Computed values

| Compound | Symmetry | Case | Functional | Result | observed |
|---|---|---|---|---|---|
| HfVSi4 | Amm2 | at 10 GPa | DFT-PBE | unit-cell parameter a 3.559 Å; lattice parameter b 3.505 Å; unit-cell edge length c 13.32 Å; theoretical density 6.834 g/cm³; mean NN distance 2.482 Å; shortest center-to-vertex distance in the V coordination polyhedron 2.532 Å | - |
| CdZnF₄ | - | two-dimensional crystal, uniaxial strain of +2.4% parallel to the shortest primitive vector | DFT-PBEsol | unit-cell parameter a 3.368 Å; lattice parameter b 5.705 Å; mean NN distance 2.080 Å; thickness between the outermost atoms 1.964 Å; shortest center-to-vertex distance in the Cd coordination polyhedron 2.232 Å; largest Cd–ligand distance in the first coordination shell 2.240 Å | - |
| HgZnS2 | P3m1 | -3.6% biaxial strain in the (0001) plane | DFT-PBEsol | unit-cell parameter a 3.806 Å; unit-cell edge length c 6.759 Å; theoretical density 6.465 g/cm³; mean NN distance 2.346 Å; shortest center-to-vertex distance in the S coordination polyhedron 2.290 Å; largest S–ligand distance in the first coordination shell 2.511 Å | - |
| AuPdSn₂ | P3̄1m, #162 | pressurized to 6 GPa | DFT-PBEsol | unit-cell parameter a 7.084 Å; unit-cell edge length c 5.506 Å; theoretical density 11.26 g/cm³; mean NN distance 2.726 Å; shortest center-to-vertex distance in the Au coordination polyhedron 2.723 Å; largest Au–ligand distance in the first coordination shell 2.753 Å | - |
| Rb4FeGe2O7 | P-1 | - | PBE+U | unit-cell parameter a 6.517 Å; lattice parameter b 7.376 Å; unit-cell edge length c 7.449 Å | - |
| TbNi₅Hg | R3̄m, #166 | - | DFT-PBE | unit-cell parameter a 4.868 Å; unit-cell edge length c 29.53 Å | - |
| CaInNH₂ | P6̄m2, #187 | pressurized to 2 GPa | rev-vdW-DF2 | unit-cell parameter a 3.508 Å; unit-cell edge length c 8.439 Å; theoretical density 3.155 g/cm³; mean NN distance 2.175 Å; shortest center-to-vertex distance in the Ca coordination polyhedron 2.318 Å; largest Ca–ligand distance in the first coordination shell 2.318 Å | - |
| high tridymite (silica) | - | -2.4% equibiaxial strain in (0001) | DFT-PBEsol | unit-cell parameter a 5.133 Å; unit-cell edge length c 8.743 Å; theoretical density 2.001 g/cm³; mean NN distance 1.593 Å; shortest center-to-vertex distance in the Si coordination polyhedron 1.590 Å; largest Si–ligand distance in the first coordination shell 1.608 Å | unstrained SiO2 (high tridymite, P63/mmc): density 2.2 g/cm³ (given as specific gravity); unstrained SiO2 (α-tridymite, P63/mmc): a = 5.01, c = 8.18 Å (hexagonal cell) |
| SnSSe | Cm, #8 | - | PBE+D3(BJ) | unit-cell parameter a 24.50 Å; lattice parameter b 3.757 Å; unit-cell edge length c 6.500 Å; theoretical density 5.291 g/cm³; mean NN distance 2.642 Å | - |
| Mn₃NiAs₈ | P2/m, #10 | - | DFT-PBE | unit-cell parameter a 5.366 Å; lattice parameter b 2.919 Å; unit-cell edge length c 12.18 Å; β (conventional cell) 90.00 degrees | - |
| Pb₂GeS₃ | P3̄m1, #164 | +1.2% equibiaxial strain in (0001) | DFT-PBEsol | unit-cell parameter a 4.073 Å; unit-cell edge length c 9.852 Å; theoretical density 6.841 g/cm³; mean NN distance 2.839 Å; shortest center-to-vertex distance in the Ge coordination polyhedron 2.745 Å; largest Ge–ligand distance in the first coordination shell 2.745 Å | - |
| CeB6 | Pm-3m | - | DFT-PBEsol | unit-cell parameter a 4.090 Å; theoretical density 4.975 g/cm³; mean NN distance 1.819 Å | a = 4.14 Å (CaB6 type (D21)), density 4.69 g/cm³ (cubic, 298 K) |